Simulation summary

At the r²SCAN level, interstitial F in a stack of monoclinic ZrO2(010) between TiN(001) electrodes with 5.5 more O per nm² (2.4 Å inside the electrode from interface 1, 9.2×10¹³ per cm²) (remark: one site in one model; the defect moves or rebonds away from this site; not checked against measurements) shows a defect formation energy, E_F set by the metal electrode, μ from the total energy of the F2 molecule of -0.32 eV.
At the r²SCAN level, N at the position of one O atom in amorphous HfO2 between Ru(0001) electrodes (4.9 Å from the electrode's outer plane at interface 1, in the amorphous HfO2, at a site bonded to 3 Hf, 10.5×10¹³ per cm²) (remark: one site in one model; includes a wider rearrangement of the stack; not checked against measurements) shows a defect formation energy, E_F set by the metal electrode, μ from the total energies of the N2 and O2 molecules of 3.76 eV.
According to r²SCAN, Cl_O in the TiN(001)/a-Ta2O5/TiN(001) stack with 5.2 excess O per nm² (2.2 Å from the electrode's outer plane at interface 1, at a site bonded to 1 Ta + 1 Ti, 8.6×10¹³ per cm²) (remark: one site in one model; not checked against measurements) has a defect formation energy, E_F set by the metal electrode, μ from the total energies of the Cl2 and O2 molecules of 2.87 eV.
At the HSE06 level, Cl on N's site in a stack of amorphous HfO2 between TiN(001) electrodes (in the electrode's outer plane at interface 1, at a site bonded to 5 Ti, 8.6×10¹³ per cm²) (remark: one site in one model; not checked against measurements) shows a defect formation energy, E_F set by the metal electrode, μ from the total energies of the Cl2 and N2 molecules of 1.58 eV.